Q: What does ωB97M-V/C-PCM//B3LYP-D4 give for Si-Si scission by HF2⁻(aq) (Si model cluster: Si(SiH3)(OH)2-SiH3) (2 additional explicit water molecules, 1 M etchant, associative mechanism) (remark: this method missed its lab check; the change with temperature is unreliable)?
A: The log10 of the per-bond transition state theory rate in s⁻¹ at 80 °C in 1 M etchant is 4.2.

Q: What does PBEsol on HSE06 geometries give for phosphorus replacing silicon complexed with titanium replacing silicon (PSi–TiSi) in beta-Si3N4 (charge -2, spin 1/2, about C1 symmetry, nucleus: Si with 4 N at 1.68 to 1.75 Å, 3.1 Å from the atom with the most spin, the higher in isotropic coupling's size of 2 such) (remark: the isotropic part lacks core polarization)?
A: The isotropic hyperfine constant a(²⁹Si) is -42.8 MHz and the anisotropic part b of the silicon-29 hyperfine interaction (where A∥ = a + 2b) is -1.68 MHz.

Task: estimate the HSE06 hybrid DFT result for silicon replacing aluminum complexed with silicon replacing aluminum (SiAl–SiAl) in sapphire (Al2O3) (charge +1, spin 1/2, about C1 symmetry, nucleus: Si with 6 O at 1.70 to 1.89 Å, part of the defect, 3.77 Å from the atom with the most spin) (remark: this charge is never the stable one; the isotropic part lacks core polarization).
Answer: isotropic hyperfine constant a(²⁹Si) -28.4 MHz and anisotropic part b of the silicon-29 hyperfine interaction (where A∥ = a + 2b) -1.19 MHz

Task: estimate the r2SCAN meta-GGA result for an O atom (bonded to 2 Ga and 1 Zn; 2.73 Å from the defect) at an O vacancy (charge +2; the missing O was bonded to 2 Ga and 1 Zn; nearest metals Ga at 2.3 Å, Ga at 2.5 Å, Ga at 2.6 Å, Zn at 3.1 Å and Ga at 3.4 Å) in Ga-Zn-O in the amorphous phase (Ga:Zn at. ratio 2:1) (remark: such values missed their lab check; a learned potential made the glass).
Answer: ¹⁷O C_Q 5.99 MHz and EFG asymmetry parameter η 0.55